At the DFT-r2SCAN level, Ca3Co7Ni2B6 in Cmmm shows a net magnetic moment μ of 0.00 μB per atom.
According to DFT-r2SCAN, Li4CuZnO4 in Pmm2 (remark: the magnetic order is undecided) has a net magnetic moment μ of 0.10 μB per atom.